Calculated properties

With DFT (PBEsol), we obtain for C at the Nb Σ3 (111) symmetric tilt GB with [11̄0] tilt axis (bcc) (one solute per 0.76 nm² of boundary area) (remark: the same calculation in r2SCAN missed its lab check; a lower structure of the clean boundary exists) a ΔE_seg for the lowest-energy segregation site, bulk Nb interstitial reference (negative = attractive) of -0.57 eV.